{"formula": "Si nitride Si-N bond cleavage by H₂F₃⁻ (Si(OH)₃-NH₂ cluster, aqueous phase)", "case": "associative pathway, 3 additional explicit waters, etchant concentration 1 mol/L", "xc": "r2SCAN-D4/SMD//B3LYP-D4", "remark": "this method missed its lab check", "relative Gibbs energy of the pre-reactive complex (25 °C, separated reactants as zero) [kJ/mol]": -19.9, "Gibbs free energy difference ΔG at 25 °C of transition state 1 (Si-F formation accompanied by H transfer) with respect to the sum of the isolated reactants [kJ/mol]": 2.9, "Gibbs free energy of the intermediate (adduct) relative to the separated reactants at 25 °C [kJ/mol]": -50.3, "free energy of the second transition state (Si–N bond breaking) relative to the isolated reactants at 25 °C [kJ/mol]": -38.4, "ΔG of the product complex vs. separated reactants (25 °C) [kJ/mol]": -91.0}
{"formula": "the aqueous cleavage of the Si-N bond of Si(NHSiH3)(NH2)2-NH2 (a cluster model of silicon nitride) by water", "case": "3 further explicit waters, in pure water, associative path", "xc": "PBE0-D3(BJ)/SMD//B3LYP-D4", "remark": "this method missed its lab check", "relative Gibbs energy of the pre-reactive complex (25 °C, separated reactants as zero) [kJ/mol]": 1.5, "first transition-state free energy referenced to the reactants at infinite separation (silicon–oxygen bond formation, 25 °C) [kJ/mol]": 72.5, "G(first intermediate, adduct) − G(separated reactants) at 25 °C [kJ/mol]": -10.0, "relative free energy of the second transition structure (H transfer) at 25 °C, with the sum of the isolated reactants set to zero [kJ/mol]": 9.3, "Gibbs free energy change from the separated reactants to the second intermediate, an adduct, at 25 °C [kJ/mol]": -5.7, "Gibbs free energy of the third intermediate (adduct) relative to the separated reactants at 25 °C [kJ/mol]": -22.2}
{"formula": "aqueous cleavage of the Hf-N bond of Hf(NH2)3-NHHf(NH2)3 (a cluster model of a nitrogen-rich nitride of Hf) by HF2⁻", "case": "explicit solvation by 3 further H2O, 1 mol dm⁻³ etchant, mechanism in which the metal first coordinates the new ligand", "xc": "ωB97M-V/C-PCM//B3LYP-D4", "remark": "this method missed its lab check; includes the metal's uptake of water; the metal may hold too few waters; forms with a further bridge, which can be much lower, were left out", "relative Gibbs energy of the pre-reactive complex (25 °C, separated reactants as zero) [kJ/mol]": -276.3, "G(first intermediate) − G(separated reactants) at 25 °C (intermediate with the bond intact and a new non-water group on the metal) [kJ/mol]": -371.4, "ΔG‡(TS2) with respect to the separated reactants for Hf–F bond formation at 25 °C [kJ/mol]": -326.2, "Gibbs free energy of the second intermediate (bond intact, new non-water ligand on the metal) relative to the separated reactants at 25 °C [kJ/mol]": -403.2, "TS3 free energy referenced to the free reactants (H transfer, 25 °C) [kJ/mol]": -352.5, "ΔG(separated reactants → Int3, 25 °C) with the bond unbroken and a new metal-bound group other than H₂O [kJ/mol]": -360.3}
{"formula": "reaction in which H₂O₂ oxidizes the Si-Si bond of the silicon model cluster SiH₂(OH)-SiF₃ in water", "case": "3 more waters included explicitly, 1 mol dm⁻³ etchant, oxidation proceeds stepwise", "xc": "PBE0-D3(BJ)/SMD//B3LYP-D4", "remark": "this method missed its lab check", "relative Gibbs energy of the pre-reactive complex (25 °C, separated reactants as zero) [kJ/mol]": 22.5, "Gibbs free energy difference ΔG at 25 °C of transition state 1 (Si-O formation accompanied by H transfer) with respect to the sum of the isolated reactants [kJ/mol]": 19.4, "free energy of the intermediate before bond cleavage with respect to the isolated reactants at 25 °C [kJ/mol]": 20.9, "relative Gibbs energy of TS2 at 25 °C (forming Si-O, breaking Si-Si and O-O, transferring H, separated reactants = 0) [kJ/mol]": 36.3, "ΔG of the product complex vs. separated reactants (25 °C) [kJ/mol]": -538.4}
{"formula": "NH₂O⁻ attack on a Si(GeH₃)(OH)₂-GeH₃ cluster representing SiGe with Si–Ge bond rupture in aqueous medium", "case": "associative pathway, 3 additional explicit waters, etchant concentration 1 mol/L", "xc": "PBE0-D3(BJ)/SMD//B3LYP-D4", "remark": "this method missed its lab check", "relative Gibbs energy of the pre-reactive complex (25 °C, separated reactants as zero) [kJ/mol]": -29.8, "Gibbs free energy difference ΔG at 25 °C of transition state 1 (Si-O formation accompanied by H transfer) with respect to the sum of the isolated reactants [kJ/mol]": 14.9, "G(first intermediate, adduct) − G(separated reactants) at 25 °C [kJ/mol]": -9.9, "free energy of the second transition state (Si–Ge bond breaking) relative to the isolated reactants at 25 °C [kJ/mol]": -1.9, "Gibbs free energy of the second intermediate (bond cleaved, new group on the central atom) relative to the separated reactants at 25 °C [kJ/mol]": -32.1, "TS3 free energy referenced to the free reactants (H transfer, 25 °C) [kJ/mol]": -23.8}
{"formula": "aqueous cleavage of the Si-O bond of Si(CH3)3-OSi(OH)3 (a cluster model of a silylated oxide or low-k film) by NH2OH (by its O)", "case": "3 extra explicit H2O, [etchant] = 1 M, direct route, no adduct", "xc": "r2SCAN-D4/SMD//B3LYP-D4", "remark": "this method missed its lab check", "relative Gibbs energy of the pre-reactive complex (25 °C, separated reactants as zero) [kJ/mol]": 9.0, "Gibbs energy of the transition state relative to the separated reactants (Si-O forms and Si-O breaks, 25 °C) [kJ/mol]": 116.7, "ΔG of the product complex vs. separated reactants (25 °C) [kJ/mol]": 30.9}
{"formula": "the aqueous cleavage of the Ge-H bond of Ge(GeH3)(OH)2-H (a cluster model of germanium) by water", "case": "3 further explicit waters, in pure water, associative path", "xc": "ωB97M-V/C-PCM//B3LYP-D4", "remark": "this method missed its lab check", "relative Gibbs energy of the pre-reactive complex (25 °C, separated reactants as zero) [kJ/mol]": 8.6, "Gibbs free energy of the intermediate (adduct) relative to the separated reactants at 25 °C [kJ/mol]": 100.7, "ΔG‡ of TS2 (Ge–H scission with H transfer, 25 °C) measured from the separated reactants [kJ/mol]": 144.2, "ΔG of the product complex vs. separated reactants (25 °C) [kJ/mol]": -9.2}
{"formula": "the aqueous cleavage of the Ge-H bond of Ge(GeH3)2F-H (a cluster model of germanium) by OH⁻", "case": "3 further explicit waters, etchant at 1 mol/L, associative path", "xc": "LC-ωPBE-D3(BJ)/SMD//B3LYP-D4", "remark": "this method missed its lab check", "relative Gibbs energy of the pre-reactive complex (25 °C, separated reactants as zero) [kJ/mol]": 36.3, "ΔG(separated reactants → TS1) for Ge-O formation with 2 H transfers at 25 °C [kJ/mol]": 39.9, "G(first intermediate, adduct) − G(separated reactants) at 25 °C [kJ/mol]": -0.4, "Gibbs free energy of the second intermediate (bond cleaved, new group on the central atom) relative to the separated reactants at 25 °C [kJ/mol]": 94.7, "TS3 free energy referenced to the free reactants (H transfer, 25 °C) [kJ/mol]": 97.1, "ΔG of the product complex vs. separated reactants (25 °C) [kJ/mol]": -19.8}